{"formula": "BaTaVO6", "sg": "P3, #143", "case": "electron carriers", "xc": "r2SCAN+SOC", "remark": "The electrons are so heavy that they may hop rather than move in bands, which the calculation assumes", "S (300 K, doping 1e+18 cm⁻³) [μV/K]": -787, "S (300 K, doping 1e+19 cm⁻³) [μV/K]": -589, "S (300 K, doping 1e+20 cm⁻³) [μV/K]": -391, "S (300 K, doping 1e+21 cm⁻³) [μV/K]": -196}
{"formula": "Mg(VO)2(PO4)2", "sg": "C2/m, #12", "case": "T = 300 K", "xc": "r2SCAN+U", "50% thermal conductivity accumulation frequency [cm⁻¹]": 83, "90% thermal conductivity accumulation frequency [cm⁻¹]": 229}